DFT results

Q: What does r2SCAN meta-GGA give for K replacing Ga in monoclinic Ga2O3 (on the Ga site with 6 O neighbours at a mean 2.00 Å, net spin 1 μB at charge -1 and 0 μB at charge -2) (remark: one charge is never the lowest (negative U); the host also self-traps holes; such barriers missed their lab check, and real ones can be far lower)?
A: The activation barrier for capture of a hole at charge -2, Marcus model is 0.00 eV.

Task: estimate the HISS result for B on Ga's site next to Fe on Ga's site in wurtzite GaN in P63mc (net spin 4 μB at charge +1 and 5 μB at charge 0) (remark: may be a broken-symmetry spin state; other motions may carry the capture; the carrier changes its orbital on the way; from an extrapolated curve; such barriers missed their lab check, and real ones can be far lower).
Answer: Marcus electron-capture barrier, q = +1 0.82 eV

Q: What does r2SCAN meta-GGA give for B on Si's site in Si2N2O in Cmc21 (net spin 2 μB at charge +1 and 1 μB at charge 0) (remark: one charge would lose its carrier to a band; from an extrapolated curve; such barriers missed their lab check, and real ones can be far lower)?
A: The activation barrier for capture of a hole at charge 0, Marcus model is 0.23 eV.

Q: What does r2SCAN meta-GGA give for Mo replacing Al in wurtzite AlN (net spin 2 μB at charge +1 and 1 μB at charge 0) (remark: the spin is unsure; such barriers missed their lab check, and real ones can be far lower)?
A: The Marcus electron-capture barrier, q = +1 is 0.27 eV and the activation barrier for capture of a hole at charge 0, Marcus model is 2.38 eV.

Task: estimate the DD-r2SCAN result for P replacing Si neighboring a vacant Si site in 4H-SiC (on the hexagonal site of Si and the quasi-cubic site of Si, net spin 3 μB at charge 0 and 2 μB at charge -1, in a metastable form at charge 0) (remark: such barriers missed their lab check, and real ones can be far lower).
Answer: Marcus electron-capture barrier, q = 0 1.38 eV, ΔE_b for hole capture, q = -1 (classical, from potential energy curves along the configuration coordinate) 2.08 eV and activation barrier for capture of a hole at charge -1, Marcus model 1.94 eV

Task: estimate the HISS result for Si replacing As neighboring a vacant As site in zinc-blende GaAs in #216 (net spin 0 μB at charge +2 and 1 μB at charge +1) (remark: one charge is never the lowest (negative U); such barriers missed their lab check, and real ones can be far lower).
Answer: activation barrier for capture of a hole at charge +1, Marcus model 0.02 eV

Task: estimate the HSE06 hybrid DFT result for a Ru interstitial in diamond cubic Si in #227 (net spin 1 μB at charge +1 and 2 μB at charge 0) (remark: such barriers missed their lab check, and real ones can be far lower).
Answer: activation barrier for capture of a hole at charge 0, Marcus model 0.06 eV

Q: What does HSE06 hybrid DFT give for B on the N site in h-BN in #194 (net spin 0 μB at charge 0 and 1 μB at charge -1) (remark: such barriers missed their lab check, and real ones can be far lower)?
A: The Marcus electron-capture barrier, q = 0 is 2.08 eV.

Q: What does DD-r2SCAN give for a vacant Sc site in cubic Sc2O3 in #206 (on the Sc site with 6 O neighbours at a mean 2.12 Å, net spin 0 μB at charge -1 and 1 μB at charge -2, in a metastable form at charge -2) (remark: one charge is never the lowest (negative U); a lower electronic state was found; the carrier changes its orbital on the way; one vibration describes it poorly; such barriers missed their lab check, and real ones can be far lower)?
A: The Marcus electron-capture barrier, q = -1 is 0.06 eV, the ΔE_b for hole capture, q = -2 (classical, from potential energy curves along the configuration coordinate) is 0.23 eV and the activation barrier for capture of a hole at charge -2, Marcus model is 0.12 eV.

Task: estimate the HSE06 hybrid DFT result for Cr replacing Ti in anatase TiO2 (net spin 2 μB at charge 0 and 3 μB at charge -1) (remark: the carrier changes its orbital on the way; the host also self-traps holes; such barriers missed their lab check, and real ones can be far lower).
Answer: activation barrier for capture of a hole at charge -1, Marcus model 0.11 eV

Q: What does HISS give for interstitial C in monoclinic ZrO2 in P21/c (net spin 1 μB at charge -1 and 0 μB at charge -2, in a metastable form at charge -1) (remark: one charge is never the lowest (negative U); the host also self-traps holes; such barriers missed their lab check, and real ones can be far lower)?
A: The activation barrier for capture of a hole at charge -2, Marcus model is 1.52 eV.

Q: What does r2SCAN meta-GGA give for a vacant N site neighboring a H interstitial in β-Si3N4 (on the N site with 3 Si neighbours at a mean 1.73 Å, net spin 0 μB at charge 0 and 1 μB at charge -1, in a metastable form at charge -1) (remark: one charge is never the lowest (negative U); such barriers missed their lab check, and real ones can be far lower)?
A: The Marcus electron-capture barrier, q = 0 is 0.00 eV.

Q: What does r2SCAN meta-GGA give for Cr replacing Al in zinc-blende AlAs in #216 (net spin 2 μB at charge +1 and 3 μB at charge 0) (remark: may be a broken-symmetry spin state; such barriers missed their lab check, and real ones can be far lower)?
A: The Marcus electron-capture barrier, q = +1 is 1.94 eV and the activation barrier for capture of a hole at charge 0, Marcus model is 0.07 eV.

Q: What does DD-r2SCAN give for Hf replacing Al neighboring a H interstitial in corundum (Al2O3) (net spin 0 μB at charge +2 and 1 μB at charge +1, in a metastable form at charge +1) (remark: one charge is never the lowest (negative U); the pair isn't bound at some charges; such barriers missed their lab check, and real ones can be far lower)?
A: The Marcus electron-capture barrier, q = +2 is 0.34 eV.

Task: estimate the DD-r2SCAN result for the B–vacancy pair in diamond-cubic Ge in #227 (net spin 0 μB at charge -1 and 1 μB at charge -2) (remark: the spin is unsure; the pair isn't bound at some charges; depends on the cell's size; such barriers missed their lab check, and real ones can be far lower).
Answer: Marcus electron-capture barrier, q = -1 0.63 eV

Q: What does HSE06 hybrid DFT give for Rh on Ga's site in zinc-blende GaP in F-43m (net spin 1 μB at charge +1 and 0 μB at charge 0) (remark: the spin is unsure; a lower electronic state was found; the carrier changes its orbital on the way; such barriers missed their lab check, and real ones can be far lower)?
A: The activation barrier for capture of a hole at charge 0, Marcus model is 0.04 eV.

Q: What does DD-r2SCAN give for Sn on Zn's site next to interstitial H in wurtzite ZnO in P63mc (net spin 1 μB at charge +2 and 0 μB at charge +1) (remark: one charge is never the lowest (negative U); the pair isn't bound at some charges; such barriers missed their lab check, and real ones can be far lower)?
A: The Marcus electron-capture barrier, q = +2 is 0.33 eV, the ΔE_b for hole capture, q = +1 (classical, from potential energy curves along the configuration coordinate) is 0.08 eV and the activation barrier for capture of a hole at charge +1, Marcus model is 0.06 eV.

Q: What does DD-r2SCAN give for Sn replacing Hf neighboring Ta replacing Hf in monoclinic HfO2 in #14 (net spin 0 μB at charge +1 and 1 μB at charge 0, in a metastable form at charge 0) (remark: one charge is never the lowest (negative U); such barriers missed their lab check, and real ones can be far lower)?
A: The Marcus electron-capture barrier, q = +1 is 0.11 eV.

Task: estimate the HSE06 hybrid DFT result for Sc replacing Hf neighboring a vacant O site in ZrHfO4 in #7 (on the O site with 2 Hf + 1 Zr neighbours at a mean 2.11 Å, net spin 1 μB at charge +2 and 0 μB at charge +1) (remark: the host also self-traps holes; from an extrapolated curve; such barriers missed their lab check, and real ones can be far lower).
Answer: activation barrier for capture of a hole at charge +1, Marcus model 0.13 eV

Task: estimate the DD-r2SCAN result for interstitial C next to interstitial H in C in Fd-3m (net spin 0 μB at charge +1 and 1 μB at charge 0) (remark: such barriers missed their lab check, and real ones can be far lower).
Answer: activation barrier for capture of a hole at charge 0, Marcus model 2.14 eV

Task: estimate the HSE06 hybrid DFT result for a N interstitial in bixbyite In2O3 (net spin 1 μB at charge +4 and 0 μB at charge +3, in a metastable form at charge +3) (remark: the same atoms are lower as another defect; the host also self-traps holes; from an extrapolated curve; such barriers missed their lab check, and real ones can be far lower).
Answer: activation barrier for capture of a hole at charge +3, Marcus model 0.24 eV

Q: What does DD-r2SCAN give for Zr on Si's site next to a vacancy of O in alpha-quartz SiO2 in P3221 (net spin 0 μB at charge 0 and 1 μB at charge -1) (remark: such barriers missed their lab check, and real ones can be far lower)?
A: The Marcus electron-capture barrier, q = 0 is 0.23 eV.

Task: estimate the HISS result for Fe replacing Mg in MgO in #225 (net spin 5 μB at charge +1 and 4 μB at charge 0) (remark: the carrier changes its orbital on the way; such barriers missed their lab check, and real ones can be far lower).
Answer: Marcus electron-capture barrier, q = +1 1.95 eV, ΔE_b for hole capture, q = 0 (classical, from potential energy curves along the configuration coordinate) 0.81 eV and activation barrier for capture of a hole at charge 0, Marcus model 0.73 eV